{"formula": "CsTaB₂O₆", "sg": "Cc", "xc": "hybrid DFT (HSE06)", "theoretical band gap [eV]": 5.1}
{"formula": "kalsilite KAlSiO₄", "sg": "P31c", "xc": "hybrid DFT (HSE06)", "theoretical band gap [eV]": 6.3}
{"formula": "Mg₂ZrBr₆", "sg": "P3m1", "xc": "r2SCAN with spin-orbit coupling", "spin splitting at the valence edge in r2SCAN [meV]": 86, "spin splitting at the conduction edge in r2SCAN [meV]": 2, "valley splitting of the valence edge in r2SCAN [meV]": 86}
{"formula": "LiGd₂RuO₆", "sg": "P2₁/c", "xc": "DFT (r2SCAN)", "volume [Å³ per atom]": 12}